Calculated properties

A surface Hf atom (bonded to 7 O; 2.2 Å below the surface's top heavy atom; one of 3 alike) of hydroxylated m-HfO₂(1̄11) with terminal and bridging OH coverages of 2.3 and 2.3 nm⁻² was studied in HSE06 ΔSCF on r2SCAN+rVV10 geometries (remark: its lab check passed, but had no case like this; less sure for a transition metal in a compound), where its Hf 4f7/2 CLS relative to the substrate component equals 0.28 eV.